| Crystal | System | Functional | Remark | Spin-up areal resistance [fΩ m²] | RA of the spin-down channel alone [fΩ m²] |
|---|---|---|---|---|---|
| Co at the Σ11 (113)[1-10] symmetric tilt grain boundary in fcc Cu | substituting for Cu, 3.14 solute atoms per nm² | PBEsol + Landauer transport | the same calculation in r2SCAN missed its lab check on pure metals' clean boundaries; the solute hardly binds there; the solute's site lies off the boundary plane; the functionals differ widely on the added resistance; what a magnetic solute adds depends strongly on the functional; may not be converged | 0.199 | 1.40 |